Calculated properties

ordered Ta2Se0.5S0.5 (Imma) was studied in vdW-DF-cx (remark: doubtful: it includes the strain energy of another functional's geometry), where its mixing enthalpy with respect to P4/nmm Ta2Se and P4/nmm Ta2S equals 8.327 meV atom⁻¹.

Within MACE-MPA-0 (machine-learned potential), ordered Ta2Se0.75S0.25 (I4mm) (remark: doubtful: it includes the strain energy of another functional's geometry) is found to have a mixing enthalpy with respect to P4/nmm Ta2Se and P4/nmm Ta2S of 2.798 meV atom⁻¹.